Within an optimally tuned hybrid with spin-orbit coupling, ordered ZnSn0.5Si0.5N2 (space group Pc) is found to have a calculated band gap of 3.18 eV.

Ga3Cu3Te4Se2 (space group C2) was studied in DFT (r2SCAN), where its magnetic moment equals 0.00 μB/atom.